DFT results

* SrSiF6 (P42/mcm): r²SCAN+U, at the ground state's structure predicted position of the Eu(II) 5d state below the host CB edge 1.08 eV
* ThAsS (P4/nmm), (001) surface: r²SCAN+rVV10 surface energy per unit area 0.77 J m-2
* Br3Na7O2 (I4/mmm): r2SCAN meta-GGA self-trapping energy of the hole polaron 0.66 eV, hole polaron level above the VBM 1.59 eV
* (1 0 0)-oriented AlBe2CsS4 surface (Ima2): r²SCAN+rVV10 ionisation energy 3.73 eV